First-principles data

CuFGeP [P4/mmm] by SCAN => computed band gap 0.0 eV